DFT results

| Crystal | Case | Theory | Remark | Result |
|---|---|---|---|---|
| model native oxide of Mo: a-MoO3, 4.1 OH nm⁻² | reaction [C5H5N]* + Ru(tmm)(CO)3 → [C5H5N]Ru(tmm)(CO)2* + CO (Ru(tmm)(CO)3 = tricarbonyl(trimethylenemethane)ruthenium) at a full inhibitor layer of pyridine (bound by pyridine → C5H4N* + H*; 2.0 per nm²), less one molecule per cell,, 1.46 nm² cell | HSE06-D3(BJ)//r²SCAN+rVV10 | not checked against measurements; a structure isn't fully relaxed; from a constrained structure, not a true saddle; one patch of a glass that a learned potential made | TS energy relative to separated reactants 1.71 eV; activation energy from the adsorbed state 2.50 eV |
| amorphous SiO2 with 4.1 OH per nm² | reaction O-H* + Ir(MeCp)(chd) → O-Ir(MeCp)(chd·H)* (Ir(MeCp)(chd) = (1,3-cyclohexadiene)(methylcyclopentadienyl)iridium), 1.45 nm² cell, gas at 10 Pa | transition-state theory on HSE06-D3(BJ)//r²SCAN+rVV10 | r2SCAN+rVV10 missed its lab check on sticking probabilities; one patch of a glass that a learned potential made; the saddle may be that of another motion; the slab has a lower form; with estimated vibrations | log10 of the surface reaction rate constant relative to the adsorbed state, k in s⁻¹, T = 250 °C 2.6 |
| Cu (111), bare | HfCl4 adsorbed on a full inhibitor layer of FC6H4NH2 (bound by FC6H4NH2 → C6H5NF* + ½ H2; 5.4 per nm²), less one molecule per cell,, 1.48 nm² cell | r²SCAN+rVV10 | - | shortest distance from the molecule's Hf to an inhibitor's F 2.58 Å; height of the precursor's Hf relative to the undisturbed layer's topmost non-H atom 2.1 Å; adsorbate net charge from Bader analysis 0.02 e |
| wurtzite-type CoO(0001) surface with a bridging OH coverage of 5.7 nm⁻² (model of the native oxide of Co) | reaction [C4H9O3P]* + MoO2Cl2 → Cl* + [C4H9O3P]MoO2Cl* at a full inhibitor layer of butylphosphonic acid (bound by BuPO3H2 → PC4H10O3* + H*; 2.8 per nm²), less one molecule per cell,, 1.40 nm² cell, gas at 10 Pa | transition-state theory on r²SCAN+rVV10 | not checked against measurements; other bonds change too; the product can fall back, so it assumes a further step that takes 1 s; with estimated vibrations | base-10 logarithm of the per-site net rate in s⁻¹ at 250 °C, assuming no competing reactions -3.2; base-10 logarithm of the per-site net rate in s⁻¹ at 400 °C, assuming no competing reactions -2.3; base-10 logarithm of the per-site net rate in s⁻¹ at 550 °C, assuming no competing reactions -2.4 |